DFT results

crystal; space group; theory; d ln μ/d ln V of the magnetic moment μ; bulk modulus −V(∂P/∂V) [GPa]
Ta₃NbFe₈; R3m; DFT (r2SCAN); 1.26; 193
Cu₃ZnFe₄O₁₂; Im-3; r2SCAN+U; 0.20; 204
NiCrTiS₄; Imma; DFT (r2SCAN); 1.29; 86.2
Sc₃MgAl; Cmcm; DFT (r2SCAN); 0.20; 64.3
Ti4VZn; C2/m; DFT (r2SCAN); 1.34; 116
Ba₂Sr₆PdPt; Fm-3m; DFT (r2SCAN); 2.34; 20.1
Hf₄FeZn₃; P4/mmm; DFT (r2SCAN); 2.35; 127
Ti₄AlC₂; Cmcm; DFT (r2SCAN); 4.21; 168
Fe₃Al₂B₂; P2/m; DFT (r2SCAN); 2.76; 175
Sr2Ga; C2/m; r2SCAN+rVV10; -0.91; 19.8
Y4CuIn3; P4/mmm; DFT (r2SCAN); 0.28; 64.5
V3Mn2Al; P4mm; DFT (r2SCAN); 2.58; 83.7
ZrMnAl₅; P4/mmm; DFT (r2SCAN); 1.85; 99.8
Ta₄VMn₅; P4/mmm; DFT (r2SCAN); 3.62; 173
Ta₃Mn₂Rh; P4/mmm; DFT (r2SCAN); 2.74; 250
Ba₂CrS₃; Pnma; r2SCAN+rVV10; 0.08; 47.2